Calculated properties

formula; symmetry; system; theory; remark; result
ScAu₂FeO₄; C2/m; biaxially strained by +0.5% in the (001) plane; DFT (r2SCAN); -; "largest spin moment on one atom 4.056 μB; energy relative to the unstrained cell 0.341 meV/atom; mean in-plane stress, positive in tension 1.130 GPa"
Si₆Ge₅Sn; P3m1; [0001] axis strained uniaxially by +2%; rev-vdW-DF2; -; density of states within about 0.4 eV of the Fermi level 0.080 states/eV per atom
WTiS₂Te₂; -; free-standing 2D crystal; hybrid DFT (HSE06); -; calculated band gap 0.00 eV
InGa4As5; R3m; +1.6% uniaxial strain along [1-100]; PET-OMat-S (machine-learned potential); -; volume 25.2 Å³/atom
GaBPAs; P3m1; biaxially strained by -1.6% in the (0001) plane; PET-MAD-S 1.6 (machine-learned potential); -; volume 16.4 Å³/atom
Pt₅PdGe₂Si; Amm2; [010] axis strained uniaxially by +1.5%; DFT (r2SCAN); -; "longest distance from Pt to its first shell of neighbours 2.967 Å; mean transverse strain -0.628 %"
ZrMoO5; I4mm; at 4 GPa; rev-vdW-DF2; -; calculated band gap 0.96 eV
TiZn₂; P6₃/mmc; -; revPBE; -; "density of states within about 0.4 eV of the Fermi level 0.635 states/eV per atom; spin polarisation near the Fermi level -11.68 %; largest spin moment on one atom 1.012 μB"
ordered Si₀.₂₅Ge₀.₇₅; P3m1; biaxially strained by -1.5% in the (0001) plane; DFT (LDA); -; "energy relative to the unstrained cell 6.112 meV/atom; mean in-plane stress, positive in tension -3.132 GPa"
HfWSi4; Amm2; -; MACE-MPA-0 (machine-learned potential); -; "shear modulus (Hill average) 52.75 GPa; Young's modulus (Hill average) 140.7 GPa"
ordered Si₀.₅Sn₀.₅; P6₃mc; -; DFT (PBEsol); -; volume 26.9 Å³/atom
CdSnS₂; P4mm; -; RPBE; doubtful; density of states within about 0.2 eV of the Fermi level 0.102 states/eV per atom
MgCdPI; P3m1; biaxially strained by +1% in the (0001) plane; DFT (LDA); -; volume 29.7 Å³/atom
RuCoNi₂Si₈; Cm; [100] axis strained uniaxially by +3%; DFT (PBEsol); -; "longest distance from Co to its first shell of neighbours 2.337 Å; mean transverse strain -0.854 %"
Cs₂SnICl₅; I4mm; biaxially strained by -1.5% in the (100) plane; HSE06@PBE; -; calculated band gap 2.59 eV
La₃MnAl₂O₉; P4/mmm; -; PET-OMat-S (machine-learned potential); -; "shear modulus (Hill average) 97.10 GPa; Young's modulus (Hill average) 244.9 GPa; elastic constant C11 303.6 GPa; elastic constant C12 116.8 GPa; elastic constant C13 124.3 GPa; elastic constant C33 217.2 GPa"